According to PBEsol ΔSCF on r2SCAN+rVV10 geometries, a C atom (bonded to 3 H and C; C-C 1.51 Å) of intact adsorbed AlMe2(OiPr) on CH3-functionalized a-SiO2 with 4.1 Si-CH3 sites per nm² (coverage 0.69 per nm²) (remark: its lab check passed, but had no case like this; one small patch, and a learned potential made the glass) has a binding energy Eb of the carbon 1s level with respect to the vacuum level of the surface without adsorbates (calibrated to one measured line) of 290.11 eV.